First-principles data

formula  symmetry  theory  step in the vacuum level across a free layer [eV]
orthorhombic PdSe2  Pbca  r2SCAN+rVV10  0.00